Computed values

crystal, method, remark, result
one NO molecule on free-standing monolayer 1H-MoS2 with a vacancy of one Mo and all its six S neighbours, RPBE-D3(0) on r2SCAN+rVV10 geometries, "r2SCAN+rVV10 missed its lab check on the few such cases measured; the empty opening is metastable; one such state, which may not be the lowest", "dissociative adsorption energy E_ads,diss, referenced to the gas-phase molecule -7.50 eV"
"one H2S molecule + free-standing holey graphene (ten-atom vacancy of two fused rings, 8 rim atoms each decorated with a single H)", rev-vdW-DF2 on r2SCAN+rVV10 geometries, "r2SCAN+rVV10 missed its lab check on the few such cases measured; a lower path may be missing; partly strain, at r2SCAN+rVV10's lattice constant", relative energy of the membrane-crossing TS (free gas + sheet = 0) 0.27 eV; penetration barrier relative to the physisorption minimum 0.52 eV
one Ne atom on free-standing monolayer 1H-WS2 with a vacancy of one W and three of its S neighbours (cut from the upper face), RPBE-D3(0) on r2SCAN+rVV10 geometries, "r2SCAN+rVV10 missed its lab check on the few such cases measured; the defect has reconstructed, with an atom moved to another site; partly strain, at r2SCAN+rVV10's lattice constant", relative energy of the membrane-crossing TS (free gas + sheet = 0) 2.69 eV; ΔE‡ for permeation from the upper-side physisorbed minimum 2.74 eV
one Ar atom on free-standing monolayer 1H-MoS2 with a vacancy of one Mo and three of its S neighbours (cut from the upper face), HSE06-D3(BJ) on r2SCAN+rVV10 geometries, "r2SCAN+rVV10 missed its lab check on the few such cases measured; the defect has reconstructed, with an atom moved to another site; partly strain, at r2SCAN+rVV10's lattice constant", relative energy of the membrane-crossing TS (free gas + sheet = 0) 3.79 eV; ΔE‡ for permeation from the upper-side physisorbed minimum 3.95 eV; E(highest point of passage) − E(well inside the opening) 3.98 eV
one N2 molecule on free-standing monolayer h-BN with a four-atom hole (one N and its three neighbours) whose 6 rim atoms each carry one H, HSE06-D3(BJ) on r2SCAN+rVV10 geometries, "r2SCAN+rVV10 missed its lab check on the few such cases measured; partly strain, at r2SCAN+rVV10's lattice constant", relative energy of the membrane-crossing TS (free gas + sheet = 0) 1.50 eV; penetration barrier relative to the physisorption minimum 1.66 eV